{"compound": "trigonal PbRu2O6", "space_group": "P-31m, #162", "method": "r²SCAN shifted to the HSE06 gap", "refractive index at 589 nm (across c)": 4.99, "refractive index at 589 nm (along c)": 3.60}
{"compound": "tetragonal HgMn(SeCN)4", "space_group": "I-4, #82", "method": "r²SCAN shifted to the HSE06 gap", "refractive index at 589 nm (across c)": 2.21, "refractive index at 589 nm (along c)": 2.01}